cobalt(112̄0) surface in P6/mmm, d_slab = 9.7 Å
functional: MACE-MPA-0 (machine-learned potential)
surface energy: 2.18 J/m²
experiment: Co (Fm-3m): mean surface energy = 1.95 J/m² (solid-vapour, near melting point)

Mg₂Ni₃In(101̄0) surface in P6₃/mmc, d_slab = 8.8 Å
functional: MACE-MPA-0 (machine-learned potential)
surface energy: 1.34 J/m²

Ba2CaReO6 in I4/m, (100) surface, 5.9 Å film
functional: PBEsol
surface energy: 0.95 J/m²

Cs₂MgCl₄(100) surface in I4/mmm, d_slab = 10.1 Å
functional: PBEsol
surface energy: 0.19 J/m²

Ba₂IrO₆(110) surface in Fm3̄m, d_slab = 8.6 Å
functional: HSE06
remark: doubtful: it includes the strain energy of another functional's geometry
surface energy: 0.31 J/m²

Y₃ScAl₄(110) surface in P4/mmm, d_slab = 4.9 Å
functional: PET-OMat-S (machine-learned potential)
surface energy: 1.02 J/m²

Ta2NbCo9 in R-3m, (0001) surface, 12.3 Å film
functional: HSE06
remark: doubtful: it includes the strain energy of another functional's geometry
surface energy: 0.41 J/m²

germania(110) surface in C2/m, d_slab = 11.3 Å
functional: SevenNet-0+D3(BJ) (machine-learned potential)
surface energy: 1.76 J/m²

InSn2Te3 in P-3m1, (11-20) surface, 8.8 Å film
functional: PET-OMAD-S (machine-learned potential)
surface energy: 0.32 J/m²

rubidium tetrabromoaurate(001) surface in P2₁/c, d_slab = 17.5 Å
functional: PET-MAD-S 1.6 (machine-learned potential)
surface energy: 0.11 J/m²

TiVFeCo(110) surface in F4̄3m, d_slab = 8.2 Å
functional: r2SCAN
remark: doubtful
surface energy: 2.31 J/m²

In₂Ti₂O₇(110) surface in C2/m, d_slab = 10.4 Å
functional: PBEsol
surface energy: 1.00 J/m²

WSTe in F-43m, (001) surface, 5.1 Å film
functional: HSE12s
remark: doubtful: it includes the strain energy of another functional's geometry
surface energy: 0.41 J/m²

Hf₂TiN₂(001) surface in C2/m, d_slab = 22.5 Å
functional: PBEsol
surface energy: 2.48 J/m²

hexagonal plutonium(III) oxide(0001) surface, d_slab = 11.7 Å
functional: PBEsol
surface energy: 0.84 J/m²

lithium orthoniobate(100) surface in I4/mmm, d_slab = 6.1 Å
functional: r2SCAN
surface energy: 0.81 J/m²